First-principles data

According to HSE06, Cs2BiSbTe4 (Pm) (2:2 superlattice) has a mean atomic volume of 40.2 A^3/atom.
According to PBEsol, YCo2Ge (Cmcm) has a mean atomic volume of 15.6 A^3/atom.
According to PBEsol, Hf4AgHgN2 (P-3m1) (2:2 superlattice) has a mean atomic volume of 16.0 A^3/atom.
According to PET-OMat-S (machine-learned potential), CoNiPdInSb (Pmm2) (1:1 superlattice) has a mean atomic volume of 16.8 A^3/atom.